Computed values

CaZrV2O8 (I-4m2), Li on Ca's site by r2SCAN with HSE06 band edges => photoluminescence linewidth at 300 K for recombination of a conduction-band electron with the defect in charge state 0 0.61 eV